- Cu₂BeGeTe₄ (space group I-4), neutral copper-site vacancy, under copper-rich conditions: r²SCAN+rVV10 formation energy 0.2 eV
- Dy₂B₄O₉ (space group P-1): DFT (r2SCAN) bulk modulus 168 GPa
- La-Ru compound La₅Ru₂ (space group C2/c), (111) slab: DFT (r2SCAN) surface energy 0.7 J/m²
- CaRhAgH₆ (calcium rhodium silver hydride) (space group F-43m): DFT (r2SCAN) volume 10 Å³ per atom
- Sc-Zr-Co compound ScZr₃Co₂ (space group Cmme): DFT (r2SCAN) shear modulus 28 GPa, Young's modulus 77 GPa
- Sc₂Ti₂O₇ (scandium titanium oxide) (space group C2/m): r²SCAN+U bulk modulus 146 GPa
- ReBe₁₆Sn₁₅As₃₂ (rhenium beryllium tin arsenide) (space group P-4): DFT (r2SCAN) (remark: the magnetic order is undecided) largest atomic moment 0.55 μB, magnetisation 0.01 T, lead of parallel spins over the best other order -1 meV per magnetic atom
- Gd₂BiO₂ (gadolinium bismuth oxide) (space group I4/mmm): DFT (r2SCAN) volume 21 Å³ per atom
- Nb₂CP MAX phase, (10-12) slab: DFT (r2SCAN) surface energy 2.2 J/m²
- Cs₃P₂ (cesium phosphide) (space group C2/c), (021) slab: r²SCAN+rVV10 surface energy 0.3 J/m²
- AgIn₃₂As₇P₂₄ (space group Cmm2): r²SCAN+rVV10 formation energy -0.3 eV per atom
- BaNb₂V₂O₁₁ (barium niobium vanadium oxide) (space group R-3m): DFT (r2SCAN) density 3.96 g/cm³, energy above competing phases -17 meV/atom, cohesive energy 6.35 eV/atom